Q: What does hybrid DFT (HSE06) give for neutral O at an interstitial site (Oᵢ) in Zr₂HfN (#71) (36-atom simulation cell)?
A: The electronic DOS in a window of about ±0.4 eV centered on the Fermi energy is 0.375 states/eV per atom.

Task: estimate the rev-vdW-DF2 result for a neutral Se-site vacancy (V_Se) (site 4 of 4) in TaHf₃S₄Se₄ (#8) (24-atom simulation cell).
Answer: electronic DOS in a window of about ±0.4 eV centered on the Fermi energy 0.465 states/eV per atom

Q: What does r2SCAN+SOC give for W₃Ta₄ (#166)?
A: The electronic DOS in a window of about ±0.4 eV centered on the Fermi energy is 0.814 states/eV per atom.

Task: estimate the hybrid DFT (HSE06) result for SnNi₃ (#139).
Answer: electronic DOS in a window of about ±0.4 eV centered on the Fermi energy 0.416 states/eV per atom

Task: estimate the DFT (PBEsol) result for CoFe₃NbZr (#160) (remark: not the ground state).
Answer: electronic DOS in a window of about ±0.4 eV centered on the Fermi energy 1.278 states/eV per atom and DOS spin polarization near EF -7.30 %

Q: What does DFT (r2SCAN) give for substitutional Ta on the As site (Ta_As) in Ag₃AsO₄ (silver orthoarsenate) (#218) (Ta doping level: 25%)?
A: The electronic DOS in a window of about ±0.4 eV centered on the Fermi energy is 0.167 states/eV per atom.

Task: estimate the HSE03 result for PdPtTiMg (#216).
Answer: electronic DOS in a window of about ±0.4 eV centered on the Fermi energy 0.606 states/eV per atom

Task: estimate the HISS result for PtPd₈Te₆ (#1) (long dopant–dopant distance).
Answer: electronic DOS in a window of about ±0.4 eV centered on the Fermi energy 0.411 states/eV per atom